* BaSbAs in P3m1, (11-20) surface, 12.0 Å film: DFT-HSE06 computed bandgap energy 0.00 eV
* monoclinic Sn2HgO2Cl2 in #12: DFT-PBEsol average electronic part of the relative permittivity 5.776, orientationally averaged refractive index in the long-wavelength limit 2.403